CuCo5 [Cmmm] was studied in MACE-MPA-0 (machine-learned potential), where its incompressibility equals 186 GPa.
Cs2AlF6 [P-3m1, no. 164] (under 15 GPa) was studied in PBEsol, where its incompressibility equals 103 GPa.
Within PBEsol, Ti3ZrBi2P2 [P3m1, no. 156] (in the Hf3ZrBi2P2 lattice) is found to have an incompressibility of 72 GPa.
Within r2SCAN, Sr2ZnGeN [P2_1/m, no. 11] is found to have an incompressibility of 51 GPa.
Within MACE-MPA-0 (machine-learned potential), MgCdZn2O4 [I-42m, no. 121] is found to have an incompressibility of 108 GPa.
Within BEEF-vdW, Ti2SiBiTe2 [P-4m2, no. 115] is found to have an incompressibility of 76 GPa.
Within r2SCAN, Ca2CdPt4Ge3 [P-4m2, no. 115] is found to have an incompressibility of 110 GPa.
Within PET-OMat-S (machine-learned potential), Sc5Ga3N8 [P2/m] is found to have an incompressibility of 196 GPa.
Within MACE-MPA-0+D3(BJ) (machine-learned potential), CsRbLi2SnO4 [P-1, no. 2] is found to have an incompressibility of 38 GPa.
Within PBEsol, Rh3Mg2In [P4/mmm] is found to have an incompressibility of 141 GPa.
HfZr4C4As [I4/mmm, no. 139] was studied in SevenNet-l3i5 (machine-learned potential), where its incompressibility equals 192 GPa.
MnSe [P6_3/mmc, no. 194] was studied in r2SCAN (remark: not the ground state; doubtful: it relaxed to a cell whose proportions differ from the given one's by over 8%), where its incompressibility equals 73 GPa.
GdRu2GeSi [I4mm, no. 107] was studied in SevenNet-0 (machine-learned potential), where its incompressibility equals 130 GPa.
Within HSE06, CsIrS2 [P6_3/mmc, no. 194] is found to have an incompressibility of 76 GPa.
Within MACE-MPA-0 (machine-learned potential), Ca2Ag4Zn3Ga [P-4m2, no. 115] is found to have an incompressibility of 49 GPa.
Within MACE-MPA-0 (machine-learned potential), CeRuSbO [P4/nmm, no. 129] is found to have an incompressibility of 100 GPa.
TiMnRhGe [F-43m, no. 216] was studied in HSE06, where its incompressibility equals 227 GPa.
NpGa2 [Fd-3m, no. 227] was studied in MACE-MPA-0 (machine-learned potential), where its incompressibility equals 92 GPa.
Sc3TaCo4 [P4/mmm, no. 123] was studied in MACE-MPA-0 (machine-learned potential), where its incompressibility equals 132 GPa.
TiZnCd2In3 [C2/m, no. 12] was studied in MACE-MPA-0 (machine-learned potential), where its incompressibility equals 57 GPa.
CaCoRuGe2 [F222] (F222 order) was studied in SevenNet-0 (machine-learned potential), where its incompressibility equals 92 GPa.
Within PET-OMat-S (machine-learned potential), Cs2CdPH [P2_1/m, no. 11] is found to have an incompressibility of 14 GPa.
Within EAM (force field), Co2AgNi [P4/mmm, no. 123] is found to have an incompressibility of 146 GPa.
Ba5Ga5Cd [P-6m2, no. 187] was studied in PET-OMAD-S (machine-learned potential), where its incompressibility equals 26 GPa.
Within MACE-MPA-0 (machine-learned potential), SnCdSSe [P2/m] is found to have an incompressibility of 58 GPa.
La4SbAs2Te [P2/m, no. 10] was studied in r2SCAN, where its incompressibility equals 63 GPa.
Within PET-OMAD-S (machine-learned potential), Nb2SiC [P6_3/mmc, no. 194] is found to have an incompressibility of 198 GPa.
Within PET-OMat-S (machine-learned potential), Mn4Fe2GaSn [Pmmm, no. 47] is found to have an incompressibility of 81 GPa.
VS [I4_1md, no. 109] (in the NbS lattice) was studied in r2SCAN, where its incompressibility equals 73 GPa.
Within MACE-MPA-0 (machine-learned potential), Cu3BiTe4 [P-43m, no. 215] is found to have an incompressibility of 42 GPa.
Within PBEsol, Y2ZrO2 [I4/mmm, no. 139] is found to have an incompressibility of 59 GPa.
Ti2NbMoC3 [Cm, no. 8] was studied in PET-OMat-S (machine-learned potential), where its incompressibility equals 221 GPa.